DFT results

## Re2La3O10 in C2/m, No. 12
r²SCAN results
largest on-site spin moment (sphere-integrated): 0.16 Bohr magnetons

## SnNiCe in Pnma, No. 62
r²SCAN results
largest on-site spin moment (sphere-integrated): 0.87 Bohr magnetons
stabilization energy of the best altermagnetic state over the best competing magnetic state: -3.9 meV per magnetic atom